Computed values

compound  space group  case  method  remark  result
Ga₂O₃ in the amorphous phase  -  Ga atom (bonded to 4 O; 3.28 Å from the defect) at an O vacancy with one H 2.5 Å away (charge -1; as H on metal; the missing O was bonded to 3 Ga; the metals nearest to the vacant site are Ga at 1.1 Å, Ga at 1.6 Å, Ga at 2.5 Å, Ga at 3.1 Å and Ga at 3.4 Å)  LAK on r²SCAN geometries  such values missed their lab check; a learned potential made the glass; metals trap two of the electrons  quadrupole coupling C_Q of ⁷¹Ga 23.1 MHz
w-aluminum nitride  -  aluminum-site titanium paired with aluminum-site scandium, charge -1, spin 1, about Cs symmetry, nucleus: Ti with 4 N at 2.03 to 2.22 Å, part of the defect and with the most spin  DD-PBE0 on HSE06 geometries  not checked against measurements  quadrupole coupling eQVzz/h of ⁴⁷Ti 15.8 MHz
surface step Ir(acac)(CO)₂* → Ir(acac)(CO)* + CO* on Al-precovered Ir(111) (11.2 Al/nm²)  -  1.61 nm² cell, acac: acetylacetonate  optB88-vdW//rev-vdW-DF2  the same calculation in rev-vdW-DF2 missed its lab check on clean surfaces' barriers; the surface itself rearranges; the search may have missed a lower arrangement of the layer; a lower path, on which other bonds change too, may exist; DFT didn't follow the whole path; it binds differently on the clean surface  energy of the transition state less that on the clean surface, both relative to the gas -0.88 eV
reaction Mo(PF₃)₅* → Mo(PF₃)₄* + PF₃* on Mo/Si-terminated tetragonal MoSi₂(110)  -  -  optB88-vdW//rev-vdW-DF2  the same calculation in rev-vdW-DF2 missed its lab check; only an estimate, as no saddle converged  activation barrier from the adsorbed reactant 0.16 eV
α-cristobalite SiO2(101) with 4.9 single silanols per nm²  -  C atom (in C10H10O3Y; bonded to H, 2 C and Y; C-C 1.40 Å, C-Y 2.64 Å) of the adsorbed product of the step O-Y(C5H5)2* + O3 → O-Y(C5H5)(C5H5O3)* (earlier: YCp3 binds at O-H and loses Cp as CpH), coverage 0.61 per nm²  PBEsol ΔSCF on r²SCAN+rVV10 geometries  not checked against measurements; the product may have lower forms  core-level C 1s binding-energy shift (relative to C bonded to H, 2 C and Y in gaseous YCp3) 0.51 eV
β-Si₃N₄(0001) with a mixed termination of 6.0 NH₂ nm⁻² and 6.0 NH nm⁻²  -  etch step (*N)2(*NH)Si(CH3) + HCl(g) → (*N)2(*NH)SiCl + CH4(g) (HCl replacing CH3), 1.50 nm² supercell  rev-vdW-DF2//r²SCAN+rVV10  r2SCAN+rVV10 missed its lab check on barriers; a higher saddle may lie on the way; a proton is already shared or passed in the adsorbed state; the saddle may be that of another motion  activation barrier (from the adsorbed state) 1.90 eV; overall barrier (largest rise from any state to a later one, desorption included) 1.90 eV
CH₃CH(CH₃)CH₃ adsorbed on Al/Cu-terminated η2-CuAl(001) (axes b < c < a)  -  -  r²SCAN+rVV10//rev-vdW-DF2  the same calculation in rev-vdW-DF2 missed its lab check on binding energies  harmonic free energy of adsorption at 10 Pa (200 °C) 0.68 eV; harmonic free energy of adsorption at 10 Pa (300 °C) 0.89 eV; harmonic free energy of adsorption at 10 Pa (400 °C) 1.11 eV
H-passivated Ge(111) surface with one H bonded to each top-layer Ge  -  band of the antisymmetric C-H stretch of CH3 bonded to Si (6 modes per cell) at the reacting site after the step Ge-H* + SiMe3(NMe2) → Ge-SiMe3* + HNMe2, 1.2 nm² supercell  r²SCAN+rVV10  the product may have lower forms  harmonic wavenumber (intensity-weighted mean) 3088 cm-1; anharmonic wavenumber (Morse estimate) 2960 cm-1; harmonic wavenumber with D in place of H 2283 cm-1
one Zr atom on free-standing monolayer 1H-MoSe2 with O in place of one Se of the upper face  -  -  r²SCAN+rVV10  this method missed its lab check; the top is a crossing of two electronic states; the highest hop lies on one face, not in the crossing  energy relative to the free atom (at the transition state for passing through) -2.24 eV; energy relative to bulk Zr (at the transition state for passing through) 3.71 eV; energy relative to an adatom on the pristine sheet (at the transition state for passing through) 0.14 eV
dissociation of adsorbed SiH₂I₂ into adsorbed SiHI₂ and H on the Co-covered, Si-terminated CoSi₂(111) surface (5.4 Co nm⁻²)  -  1.12 nm² surface supercell  rev-vdW-DF2  this method missed its lab check on clean surfaces' barriers; no saddle was found on the path; it binds differently on the clean surface; the clean surface's value is doubtful  energy of the proposed path's top less that on the clean surface, both relative to the gas -2.63 eV
amorphous InZnO_x (In/Zn = 1/5)  -  Zn atom (with a share of the trapped electrons; neighbours O at 1.95 and 2.00 Å; nearest metal Zn at 2.37 Å; 4.43 Å from the defect) at interstitial H (charge -1; as a hydroxyl; nearest metals Zn at 2.4 Å, Zn at 2.5 Å, Zn at 2.7 Å, Zn at 2.8 Å and Zn at 2.8 Å)  HSE06 ΔSCF on r²SCAN geometries  not checked against measurements; a learned potential made the glass; it may ionize in a larger cell; metals trap two of the electrons, and in HSE06 such forms are almost never as stable as charge +1; without the cell's charged background, about 0.2 eV higher per unit of positive charge  core-level Zn 2p binding-energy shift (relative to its element's mean in the defect-free film) 0.19 eV
monoclinic ZrO2  P21/c  N on O's site next to Sc on Zr's site, charge +1, spin 1/2, on the O site with 3 Zr at a mean 2.09 Å, about C1 symmetry, nucleus: Sc with 6 O at 2.06 to 2.27 Å and 1 N at 2.13 Å, part of the defect, 2.13 Å from the atom with the most spin  HSE06 hybrid DFT  not checked against measurements  quadrupole coupling eQVzz/h of ⁴⁵Sc 22.0 MHz; field-gradient asymmetry η 0.45
rutile GeO2  P42/mnm  Al on Ge's site next to Sb on Ge's site, in its lowest form at each charge  r2SCAN meta-GGA  not checked against measurements  lowest principal value of the elastic dipole (positive if it expands the crystal) (charge 0) 6.3 eV; middle principal value of the elastic dipole (positive if it expands the crystal) (charge 0) 9.7 eV; highest principal value of the elastic dipole (positive if it expands the crystal) (charge 0) 11.4 eV
wurtzite GaN  P63mc  F on N's site next to Sc on Ga's site, charge +2, Cs symmetry, atom: the defect's F, with 1 Sc and 3 Ga as neighbours  r2SCAN meta-GGA  -  single-atom (Einstein) wavenumber (stiffest axis, with all other atoms held) 366 cm-1; single-atom (Einstein) wavenumber (middle axis, with all other atoms held) 233 cm-1; single-atom (Einstein) wavenumber (softest axis, with all other atoms held) 219 cm-1
Fd-3m silicon host with vanadium impurities at 3.12% occupancy of the Si site (1.5×10²¹ cm⁻³)  -  neutral dopants in a periodic supercell, undoped r2SCAN lattice parameters, without SOC  r2SCAN meta-GGA  not checked against measurements; its carriers are neither clearly free nor bound; the valence band edge is ill-defined  mean energy of the minority-spin V d level in the conduction band (above the valence band edge) 2.35 eV; bottom of the minority-spin V d level in the conduction band (above the valence band edge) 1.36 eV; top of the minority-spin V d level in the conduction band (above the valence band edge) 3.65 eV; filling of the minority-spin V d level in the conduction band 0.0 %; share on V of the minority-spin V d level in the conduction band 43 %
polar orthorhombic (Pca21) ZrO2 with Be on 3.12% of the cation sites and compensating vacancies on 1.56% of the O sites  -  (001) film at +2% biaxial strain, one quasi-random Zr31BeO63 cell, uniform polarization reversal with oxygen crossing the cation planes, through Pbcm  r2SCAN meta-GGA  not checked against measurements  switching barrier 164.5 meV per formula unit; energy of the reversed state relative to the start, with the dopants left in place 18.4 meV per formula unit; spontaneous polarization (half the charge switched along c) 76.8 μC/cm²